Q: What does r2SCAN+U+rVV10 give for WMoF6 (R-3)?
A: The ΔHf is -2.65 eV atom⁻¹.

Q: What does strained cells' levels (r2SCAN, without spin-orbit coupling) give for Cs2PtIr2Te6 (P-31m) (temperature: 300, bands: hse06, carriers: holes, doping: 19)?
A: The DP constant for holes is 2.8 eV.

Q: What does r2SCAN+rVV10 give for Ba2ZnSe3 (Pnma, #62)?
A: The V/N is 29.5 A^3/atom.

Task: estimate the r2SCAN+rVV10 result for the (10-10) facet of w-aluminum nitride.
Answer: specific surface energy 2.62 J m⁻²

Task: estimate the r2SCAN meta-GGA result for the (401) facet of MgAlSiP3 (C222, #21) (remark: may be polar).
Answer: specific surface energy 1.01 J m⁻²

Task: estimate the r2SCAN meta-GGA result for the (101) facet of VB4 (Immm, #71).
Answer: specific surface energy 2.21 J m⁻²

Task: estimate the r2SCAN meta-GGA result for the (11-1) facet of Li3BeGeP3 (Cm, #8).
Answer: specific surface energy 0.58 J m⁻²

Q: What does r2SCAN+U give for Ra2CaWO6 (Fm-3m)?
A: The ΔHf is -3.01 eV atom⁻¹.

Q: What does r2SCAN meta-GGA give for Ca3Y2C10 (Immm, #71)?
A: The magnetic moment per atom is 0.00 μB/atom.

Task: estimate the r2SCAN, from the Fermi surface result for Au5Zn4Al (P4/mmm, #123).
Answer: mean plasma energy ħω_p 8.22 eV

Q: What does Boltzmann equation in r2SCAN+rVV10 give for CuHg2GaTe4 (I-4, #82) (temperature: 300)?
A: The mean phonon Γ/ω (r2SCAN+vdW, 300 K) is 4.3 % and the ratio of coherence conductivity κc to total lattice thermal conductivity κL at 300 K (BTE with the r2SCAN functional) is 6.42 %.

Q: What does r2SCAN meta-GGA give for the (01-12) surface of PbMo6O12 (R-3)?
A: The specific surface energy is 0.56 J m⁻².

Q: What does r2SCAN meta-GGA give for the (210) facet of Nb7Bi (Pm-3, #200)?
A: The workfunction is 4.04 eV.

Q: What does an independent-particle absorption spectrum (r2SCAN, shifted to HSE06's gap) give for beta-gallium selenide (P63/mmc, #194)?
A: The theoretical offset of the absorption edge above Eg is 0.26 eV, the birefringence Δn at 589 nm is 0.056 and the 589 nm refractive index is 2.97.
Experiment gives GaSe (hexagonal, P-6m2) a size of the birefringence of 0.34 (approximate). Experiment gives GaSe (phase not stated) a refractive index of 2.6 (mid-infrared).

Q: What does r2SCAN meta-GGA give for NaBa2SrTi2Ta2O12 (P-4m2) (element: Ta)?
A: The avg. screening shift (Ta 4f7/2) is 0.30 eV.

Task: estimate the r2SCAN meta-GGA result for W6ReIr (Pm-3, #200).
Answer: B0 334 GPa